DFT (PBEsol) predicts that a neutral Ge<sub>Ir</sub> center (site 2 of 3) in Fe1 Ge3 Ir4 La2 [P-4m2] (30-atom cell) (remark: not the ground state) has a density of states within about 0.4 eV of the Fermi level of 0.662 states/eV per atom, a spin polarisation near the Fermi level of -9.88 %, a net spin moment of the cell of 7.566 μB and a largest spin moment on one atom of 2.542 μB. PET-OMat-S (machine-learned potential) gives a neutral Ca<sub>i</sub> center in Ca1 Cu1 Sn1 [Pnma] (24-atom cell, from the pure elements) a formation energy of 2.34 eV. r2SCAN meta-GGA gives a neutral Zn<sub>Ir</sub> center (next to 4 Ir, 6 Ti and 2 Zn) in Ir6 Ti5 Zn1 [C2/m] (24-atom cell) a mean outward shift of the defect site's first shell of neighbours of 0.014 Å and a largest shift of a host atom of 0.096 Å. DFT (PBEsol) gives a Ru<sub>Rh</sub> center in Au1 La5 Rh2 [Fmmm] (1 in 8) a substitution energy of 0.75 eV. r2SCAN meta-GGA gives a (100) slab of Al1 Fe5 Mn2 [I4/mmm] (3.9 Å film) a net magnetic moment of 2.72 μB per atom. v2-sregTM predicts that a (10-10) slab of Au1 Cu2 Mg3 Y3 [P-62m] (19.2 Å film) has a density of states within about 0.2 eV of the Fermi level of 0.927 states/eV per atom. DFT (PBEsol) predicts that MoRu2Si [P4/mmm] has a calculated band gap of 0.00 eV. HISS predicts that the (10-10) surface of La2Rh3Ge [P63/mmc] (14.6 Å film) (remark: doubtful: it includes the strain energy of another functional's geometry) has a surface energy of 1.21 J/m². r2SCAN meta-GGA gives a Ge<sub>In</sub> center in Au1 Hf1 In1 [P-6m2] (1 in 12) (remark: doubtful) a density of states within about 0.4 eV of the Fermi level of 0.414 states/eV per atom. r2SCAN+D3(BJ) predicts that a free-standing 2D crystal of Re1 S6 W2 [Cm] (1 layer) has a density of states within about 0.2 eV of the Fermi level of 0.476 states/eV per atom. r2SCAN+SOC gives ordered Mg<sub>0.8</sub>Zn<sub>0.2</sub>Y [P4/mmm] a calculated band gap of 0.00 eV. rVV10 gives Bi1 In1 S1 [C2/m] (remark: doubtful: the gap is so narrow that the bands may be inverted) a mean electron effective mass of 0.08 electron masses. WC gives Fe substituting for Ag in Ag [Fm-3m] (1 in 27) a spin polarisation near the Fermi level of -28.79 %, a net spin moment of the cell of 3.433 μB and a largest spin moment on one atom of 3.210 μB. HSE06 hybrid DFT gives a (010) slab of Al2 Pt3 Zn1 Zr3 [Amm2] (6.1 Å film) (remark: doubtful: it includes the strain energy of another functional's geometry) a surface energy of 2.22 J/m². DFT (PBEsol) predicts that a (100) slab of Ag2 B1 Ga1 O4 [I-4] (12.1 Å film) has an ionization potential of 5.61 eV. vdW-DF-cx gives an Ir<sub>Mg</sub> center in B4 MgSe (1 in 36) a net spin moment of the cell of 2.996 μB and a largest spin moment on one atom of 1.695 μB. DFT (PBEsol) gives a (010) slab of Ba1 Cs2 I4 [C2/m] (12.7 Å film) a surface energy of 0.22 J/m². r2SCAN meta-GGA gives Cr substituting for Ge in CuInGeO4 [Cc] (1 in 4) (remark: doubtful: differences from other cells or methods may come from unequal k-meshes, smearings or other settings) a largest spin moment on one atom of 1.664 μB. LAK gives As5 B4 Ga1 [Imm2] (remark: doubtful: it includes the strain energy of another functional's geometry) a formation energy of -0.04 eV per atom. r2SCAN meta-GGA predicts that As1 Sc3 Te1 [P2<sub>1</sub>/m] has a formation energy of -1.19 eV per atom. r2SCAN meta-GGA predicts that a (100) slab of Ag8 Ge1 [I4/mmm] (17.2 Å film) has a density of states within about 0.2 eV of the Fermi level of 0.287 states/eV per atom. r2SCAN meta-GGA gives a (100) slab of La4 Pt4 Sr1 [I4/m] (19.1 Å film) a mean distance to the nearest neighbour of 2.908 Å, a distance between the film's outermost nuclei of 18.04 Å and a shortest distance between two atoms of 2.816 Å. DFT-LDA gives Ca1 Cu1 La1 Te3 [P2<sub>1</sub>/m] (remark: doubtful: it includes the strain energy of another functional's geometry) a formation energy of -1.16 eV per atom. MS0 gives a free-standing 2D crystal of La1 S1 Te2 [Cmcm] (1 layer) (remark: doubtful: it includes the strain energy of another functional's geometry) a formation energy of -1.41 eV per atom.